Simulation summary

Crystal, Space group, Case, Method, Remark, Result
V_Al on Al-terminated I4/mmm Al4Ca(112), -, "non-reconstructed surface, lowest-γ termination", PBEsol, not checked against measurements, ΔE_f^eff vs. stoichiometric bulk at 300 °C 0.79 eV
elemental silicon, Fd-3m, "Ti_Si at the (111) intrinsic stacking fault, net charge 0 e", PBEsol on rescaled r²SCAN geometries (VASP), not checked against measurements, "E_seg at the site nearest the fault plane, negative for binding -0.088 eV"